Simulation summary

rhombohedral NaLi2InF6 (space group R3, #146)
functional: DD-r2SCANH
theoretical widest gap in the density of states around EF: 11.45 eV
theoretical gap between the highest occupied and lowest unoccupied levels: 11.45 eV